Crystal  Case  Theory  Remark  Bond dissociation energy at 0 K [eV]
gas-phase fragmentation of Mn(OAc) into atomic manganese and OAc  -  ωB97M-V//ωB97X-D3(BJ)  not checked against measurements  3.56
the gas-phase dissociation Mo(CO)3(PH3) → Mo(CO)2(PH3) + CO  -  B2GP-PLYP-D3(BJ)//ωB97X-D3(BJ)  not checked against measurements  2.01
gas-phase dissociation MoEtCl3 → MoEtCl2 + Cl  -  B2GP-PLYP-D3(BJ)//ωB97X-D3(BJ)  not checked against measurements  3.87
CF$_3$C(O)C(CF$_3$)$_2$ + F channel of gas-phase C$_5$F$_{10}$O dissociation  parent molecule: perfluoro(3-methyl-2-butanone)  PBE0-D3(BJ)//ωB97X-D3(BJ)  not checked against measurements  4.23
gas-phase dissociation ZrCl(OMe) → ZrCl + OCH3  -  ωB97M-V//ωB97X-D3(BJ)  not checked against measurements; a ground state's spin is unsure  5.17
the gas-phase dissociation MoCp2Me → MoCp2 + CH3  -  ωB97M-V//ωB97X-D3(BJ)  not checked against measurements  1.80
gas-phase dissociation Ge(iPr)Cl3 → GeCl3 + iPr  -  ωB97M-V//ωB97X-D3(BJ)  not checked against measurements  3.14
IrS + S channel of gas-phase IrS$_2$ dissociation  -  PBE0-D3(BJ)//ωB97X-D3(BJ)  not checked against measurements  4.09